Computed values

Calculations on rock salt LiCl (Fm-3m) (temperature: 900, bands: hse06, doping: 21) with Boltzmann transport at a constant relaxation time (r2SCAN's bands fitted to HSE06's, with spin-orbit coupling) yield a CRTA Seebeck coefficient α at a p-type doping level of 10²¹ cm⁻³ and 900 K of 294 μV/K, a conductivity mass for p-type doping of 10²¹ cm⁻³ at 900 K of 2.07 m₀, a Fermi surface complexity factor at a hole concentration of 10²¹ cm⁻³ and 900 K of 6.2, a p-type PF_max (900 K, τ = 10 fs) of 117.4 μW/(cm K²), a (S²σ)_max for hole doping along the highest-PF axis (CRTA, τ = 10 fs, T = 900 K) of 117.4 μW/(cm K²) and a best-to-worst-axis S²σ ratio at 900 K, at the hole concentration that maximizes the best-axis S²σ of 1.0.